First-principles data

Task: estimate the rev-vdW-DF2 result for the O-transfer step from adsorbed RuO(C6H6) to the Ru(10-15) surface, RuO(C6H6)* → Ru(C6H6)* + O* (remark: this method missed its lab check; a bond is so stretched that an adsorbate may be little more than its pieces; the barrier may be too low, as DFT didn't follow the whole path).
Answer: forward barrier Ea,fwd, referenced to the adsorbed reactant 0.28 eV

Task: estimate the RPBE//rev-vdW-DF2 result for the reaction Mo(CH2CHCH2)Cp(CO)2* → Mo(cyclo[CCHCHCHCH])(CH2CHCH2)(CO)2* + H* on Mo(321) (remark: a lower path, on which other bonds change too, may exist; the barrier may be far too high, as the path may not begin at the reactant's lowest pose).
Answer: forward barrier Ea,fwd, referenced to the adsorbed reactant 1.64 eV and transition-state level on the energy profile, with the gas-phase reactant as zero -0.71 eV

Q: What does RPBE//rev-vdW-DF2 give for the elementary step O2* → 2O* on Rh(111) with a Cl precoverage of 4.0 × 10¹⁴ atoms/cm² (lateral cell area: 1.01 nm²)?
A: The forward barrier Ea,fwd, referenced to the adsorbed reactant is 0.25 eV, the reverse reaction barrier with respect to separately adsorbed products is 2.29 eV and the ΔETS relative to the clean surface (gas-phase reference for both) is 0.34 eV.

Task: estimate the rev-vdW-DF2 result for MoO2Cl* dissociation to MoO2* and Cl* on the Mo/N termination of β-Mo2N(001) (remark: this method missed its lab check).
Answer: forward barrier Ea,fwd, referenced to the adsorbed reactant 0.51 eV

Q: What does r2SCAN+rVV10//rev-vdW-DF2 give for the H-transfer step from adsorbed CH2CCH to the W(110) surface, CH2CCH* → CHCCH* + H* (remark: the same calculation in rev-vdW-DF2 missed its lab check)?
A: The forward barrier Ea,fwd, referenced to the adsorbed reactant is 0.85 eV.

Q: What does RPBE//rev-vdW-DF2 give for the surface reaction cyclo[C(CH3)N(CH3)SiHN(CH3)](ads) → cyclo[C(CH3)N(CH3)SiN(CH3)](ads) + H(ads) on Ir(111)?
A: The forward barrier Ea,fwd, referenced to the adsorbed reactant is 1.17 eV.